Simulation summary

Task: estimate the HSE06 hybrid DFT result for LiBa₂CuO₄ (P4/mmm, no. 123).
Answer: density 5.608 g/cm³, mean distance to the nearest neighbour 2.128 Å, lattice constant a 5.695 Å, lattice constant c 3.736 Å and mean distance from Ba to its 8 nearest neighbours 2.750 Å

Task: estimate the optPBE-vdW result for Ga4TeSeS2 (P3m1) (1 + 1 superlattice).
Answer: calculated band gap 0.4 eV

Q: What does DFT-LDA give for TaTiSi₄ (P2/c, no. 13) ((2+2) SL)?
A: The density of states within about 0.4 eV of the Fermi level is 0.291 states/eV per atom.

Task: estimate the r2SCAN meta-GGA result for Hf₄Ir₃Rh₃ (Cmme, no. 67) ((2+2) SL).
Answer: density of states within about 0.4 eV of the Fermi level 0.645 states/eV per atom

Q: What does HISS give for a 2D slab of Mg₂Ga₂S₅ (bilayer, 180° twist, S on top of S)?
A: The calculated smallest direct gap is 2.999 eV.

Task: estimate the PET-OMat-S (machine-learned potential) result for Sr₂Ni₂Cu₂SiGe (P3m1, no. 156) ((2+2) SL).
Answer: energy of formation -0.4 eV per atom

Q: What does r2SCAN meta-GGA give for InVO₄ (Cmcm, no. 63)?
A: The hole mass (harmonic mean over directions) is 1.423 m_e.

Q: What does vdW-DF3-opt1 give for HfTiIr₂ (P4/mmm, no. 123) ((1+1) SL)?
A: The calculated band gap is 0.0 eV.

Q: What does PBEsol+DMFT give for Ta3Ti3Ge2 (R32) (1 + 1 superlattice)?
A: The largest lasting moment of a d shell in the paramagnet is 0.243 μB, the largest instantaneous moment of a d shell is 1.625 μB and the mass enhancement of the quasiparticles is 1.144.

Q: What does r²SCAN+rVV10 give for NbTaAl (P6₃/mmc, no. 194)?
A: The calculated band gap is 0.0 eV.

Task: estimate the PET-OMAD-S (machine-learned potential) result for TiNbPd₄Al₂ (P-6m2, no. 187) ((1+1) SL).
Answer: shear modulus (Hill average) 56.87 GPa, Young's modulus (Hill average) 153.0 GPa, highest zone-centre vibration of the computed cell 341.5 cm⁻¹, Poisson's ratio (Hill average) 0.345, longitudinal speed of sound in a polycrystal 5.413 km/s and transverse speed of sound in a polycrystal 2.633 km/s

Q: What does DFT-LDA give for V2SnSb (Pmmm) (1 + 1 superlattice) (remark: doubtful: it includes the strain energy of another functional's geometry)?
A: The energy of formation is -0.1 eV per atom.

Q: What does DFT-LDA give for L12 MnNi3 (Pm-3m)?
A: The density of states within about 0.4 eV of the Fermi level is 1.185 states/eV per atom, the spin polarisation near the Fermi level is 33.17 %, the largest spin moment on one atom is 2.683 μB, the magnetocrystalline anisotropy (positive for an easy axis) is 0.000 meV/atom, the magnetocrystalline anisotropy per volume (positive for an easy axis) is 0.000 MJ/m³ and the orbital moment of the most magnetic element is 0.038 μB.
Experiment gives it an ordered moment of 3.15 μB (for Mn, atomically ordered alloy, approximate value) and a magnetic anisotropy constant of 0.03 MJ/m³ (L1_2).

Task: estimate the HSE06 hybrid DFT result for UNi₄Sn (F-43m, no. 216).
Answer: calculated band gap 0.0 eV

Q: What does PET-OMat-S+D3(BJ) (machine-learned potential) give for CaMg₂Se₃ (P-3m1, no. 164)?
A: The energy of formation is -1.5 eV per atom.

Q: What does r2SCAN meta-GGA give for Ir4CoPtNi2 (P-4m2) (2 + 2 superlattice)?
A: The volume is 13 Å³ per atom.

Q: What does DFT (PBEsol) give for CoNiSi₂ (Pmm2, no. 25) ((3+3) SL)?
A: The net moment is 0.1 μB per atom.

Q: What does PBEsol+DMFT give for rutile NbO₂ (P4₂/mnm, no. 136)?
A: The largest lasting moment of a d shell in the paramagnet is 0.164 μB, the largest instantaneous moment of a d shell is 1.439 μB and the mass enhancement of the quasiparticles is 1.175.

Task: estimate the MN12-L result for YNiPtB2C (Cmme) (1 + 1 superlattice).
Answer: density of states within about 0.4 eV of the Fermi level 0.349 states/eV per atom

Q: What does r2SCAN meta-GGA give for L21 TaNi₂Al?
A: The bulk modulus is 210 GPa.

Task: estimate the DFT (PBEsol) result for CdTiGa2 (P4/mmm).
Answer: elastic constant C33 187.8 GPa, elastic constant C44 47.66 GPa, Poisson's ratio (Hill average) 0.279, longitudinal speed of sound in a polycrystal 4.830 km/s, transverse speed of sound in a polycrystal 2.674 km/s and elastic Debye temperature 349.4 K

Task: estimate the SevenNet-0 (machine-learned potential) result for HfScGa₄ (Pmma, no. 51) ((2+2) SL).
Answer: volume 18 Å³ per atom

Task: estimate the MACE-MPA-0 (machine-learned potential) result for Y2SnGe (C2/m) (2 + 2 superlattice).
Answer: energy of formation -0.8 eV per atom

Q: What does DFT (PBEsol) give for Cd₂HfAlPd₄ (P4/nmm, no. 129) ((2+2) SL)?
A: The energy of formation is -0.6 eV per atom.